DFT results

Compound & Space group & System & Theory & Remark & Density of states within about 0.4 eV of the Fermi energy [states/eV per atom] \\
\hline
WN & P63mc & (10-10) surface, 7.6 Å film & DFT-PBE & - & 0.591 \\
LiMg$_{2}$Ga & Fm$\bar{3}$m, cubic & point defect Al$_\text{Li}$, 1-in-8 replacement & DFT (LDA) & doubtful: the k-mesh, or the interpolation on it, may be too coarse & 0.251 \\
Y$_{3}$InP$_{4}$ & Pm$\bar{3}$m, cubic & point defect Va$_\text{P}$[0] (next to 2 In and 4 Y), supercell of 32 atoms & DFT (r2SCAN) & - & 0.207 \\
Si2CGe & P3m1 & neutral Ge vacancy (site 2 of 3), 36-atom cell & DFT (LDA) & - & 0.207 \\